First-principles data

* C14H32N2O8P2 (space group P-1, No. 2): r2SCAN+rVV10 energy offset between the first and second valence bands 0.02 eV
* cesium osmium oxide Cs2OsO5 (space group Fmm2, No. 42): r2SCAN+rVV10 energy offset between the first and second valence bands 0.44 eV
* In3AlF6 (space group Fm-3m): DFT-r2SCAN energy offset between the first and second valence bands 1.52 eV
* C15H9BrCl2O (space group P-1, No. 2): r2SCAN+rVV10 energy offset between the first and second valence bands 0.05 eV